First-principles data

With r2SCAN+rVV10, we obtain for the etch step (*N)SiF3 + H2O(g) → *NH + SiF3(OH)(g) (H2O breaking the last Si-N back bond; once the site has reacted with 2 HF) on amorphous Si3N4 slab bearing 4.3 NH2 and 4.3 NH per square nanometer of surface (at the Si that starts bonded to F at 1.57, F at 1.58, F at 1.59 and N at 1.68 Å, whose 1.68 Å bond breaks, 1.16 nm² cell) (remark: one patch of a glass that a learned potential made; one site of one small amorphous model; the reference surface relaxed to a lower form; the surface is metastable, as it has a lower form) a pre-reaction highest occupied energy level of the slab with respect to vacuum of -5.09 eV and a vacuum-aligned LUMO level of the starting slab of -0.94 eV.

Calculations on the reaction O-H* + O-SiH3* → (O)2SiH2* + H2 (later ligand exchange; following O-H* + SiH3(NiPr2) → O-SiH3* + HNiPr2; the grafted Si is bonded to one O of the surface) on hydroxylated α-cristobalite SiO2(101) (single silanols, 4.9 OH/nm²) (1.63 nm² cell) with r2SCAN+rVV10 yield an E_HOMO − E_vac of the slab after the reaction step with any gaseous product removed of -8.04 eV, a slab ε_LUMO referenced to the vacuum level (after the step, any evolved gas removed) of -1.47 eV and a difference in surface-normal dipole per cell, reacted surface without any gaseous product minus the step's starting surface (positive towards the vacuum) of -0.01 e Å.

With r2SCAN+rVV10, we obtain for the etch step (*C)3CH + NF2(g) → (*C)3C• + NHF2(g) (NF2• taking H) on diamond(111) fully capped with H (one H per top C, 1.0 ML) (0.88 nm² cell) (remark: its k-points omit Γ, so the gap may be too wide) a pre-reaction highest occupied energy level of the slab with respect to vacuum of -3.98 eV, a vacuum-aligned LUMO level of the starting slab of -0.59 eV and a vacuum-referenced energy of the slab's highest occupied state after reaction and desorption of any volatile product of -4.11 eV.

With r2SCAN+rVV10, we obtain for the etch step (*Si)3CF + H(g) → (*Si)2CHF + *Si• (H• breaking the C-Si back bond, from the C side) on F-terminated 4H-SiC(000-1) (one F per surface C atom) (0.98 nm² cell) (remark: on the hexagonally stacked one of this polytype's two terraces) a pre-reaction highest occupied energy level of the slab with respect to vacuum of -7.76 eV, a vacuum-aligned LUMO level of the starting slab of -5.63 eV, a vacuum-referenced energy of the slab's highest occupied state after reaction and desorption of any volatile product of -6.89 eV and a position of the slab's lowest empty electronic level after the step and loss of any gaseous product (vacuum level set to zero) of -5.84 eV.